Computed values

At the RPBE on r2SCAN geometries level, substitutional palladium on an tantalum site in a-Ru50Ta50 (average over sites) (remark: not checked against measurements; a learned potential made the glass; only 2 sites gave a value; sites were chosen for an easy hop of the host's atom) shows a binding energy to a neighbouring Ta vacancy (positive if they attract) of 0.04 eV and a barrier to hop into a neighbouring Ta vacancy of 0.99 eV.
At the r2SCAN level, Ag on Ta's site in amorphous Cu50Ta50 (mean over sites) (remark: not checked against measurements; a learned potential made the glass; only 2 sites gave a value; sites were chosen for an easy hop of the host's atom) shows a binding energy to a neighbouring Ta vacancy (positive if they attract) of 0.17 eV and a barrier to hop into a neighbouring Ta vacancy of 0.30 eV.